First-principles data

gas-phase dissociative electron attachment e⁻ + SiCl3(OiPr) → SiCl2(OiPr) + Cl⁻
functional: B2GP-PLYP-D3(BJ)//ωB97X-D3(BJ)
remark: not checked against measurements
thermochemical threshold at 0 K: 1.24 eV

e + In(CF₃) → In+ + CF₃- + e (ion-pair production, gas phase)
functional: B2GP-PLYP-D3(BJ)//ωB97X-D3(BJ)
remark: not checked against measurements
thermochemical threshold at 0 K: 6.50 eV

gas-phase dissociative electron attachment e⁻ + ZnEtI → ZnI⁻ + C2H5
functional: B2GP-PLYP-D3(BJ)//ωB97X-D3(BJ)
remark: not checked against measurements
thermochemical threshold at 0 K: 0.48 eV

gas-phase dissociative electron attachment e⁻ + GaCl(OiPr) → GaCl⁻ + OiPr
functional: B2GP-PLYP-D3(BJ)//ωB97X-D3(BJ)
remark: not checked against measurements
thermochemical threshold at 0 K: 1.48 eV

the gas-phase dissociative electron attachment e⁻ + HfCl2(NEt2) → HfCl(NEt2) + Cl⁻
functional: PBE0-D3(BJ)//ωB97X-D3(BJ)
remark: not checked against measurements; the spin-orbit correction may lower a closed shell slightly too much
thermochemical threshold at 0 K: 1.75 eV

the gas-phase dissociative electron attachment e⁻ + HfI(NMe2)2 → Hf(NMe2)2⁻ + I
functional: ωB97M-V//ωB97X-D3(BJ)
remark: not checked against measurements; includes a large, rough spin-orbit shift
thermochemical threshold at 0 K: 3.68 eV

the gas-phase dissociative ionization e⁻ + MoHCl4 → MoCl4 + H⁺ + 2 e⁻
functional: B2GP-PLYP-D3(BJ)//ωB97X-D3(BJ)
remark: not checked against measurements
thermochemical threshold at 0 K: 14.87 eV

O-loss channel forming BCl₂⁻ in DEA to gaseous BOCl₂
functional: B2GP-PLYP-D3(BJ)//ωB97X-D3(BJ)
remark: not checked against measurements
thermochemical threshold at 0 K: 4.47 eV